{"compound": "CaO (calcium oxide)", "space_group": "Fm-3m", "system": "in shear on (111) along [11-2], other stresses relaxed", "method": "DFT (r2SCAN)", "remark": "past the first instability in r2SCAN", "shortest Ca-O distance (among the unstrained crystal's neighbours, at the highest stress) [Å]": 2.12, "longest Ca-O distance (among the unstrained crystal's neighbours, at the highest stress) [Å]": 2.81}